Simulation summary

Ru(0001) (bare) versus SiOCH, represented by methylated amorphous SiO₂ with 2.8 Si–CH₃ and 1.4 OH per nm², initial uptake of RuO4 after the inhibitor butylphosphonic acid (100 Pa; a full layer wherever it stays), precursor at 10 Pa
functional: transition-state theory on rev-vdW-DF2//r²SCAN+rVV10 (no better than guessing on published processes)
remark: this method missed its lab check on sticking probabilities; first steps on ideal surfaces, not a film's selectivity; one patch of a glass that a learned potential made; the slab may have a lower form; this approach missed its lab check on selectivity; uptake on Ru(0001) may be too low; uptake on SiOCH may be too low
log10 of the uptake rate on Ru(0001) over that on SiOCH (150 °C): 1.0
log10 of the uptake rate on Ru(0001) over that on SiOCH (250 °C): 0.6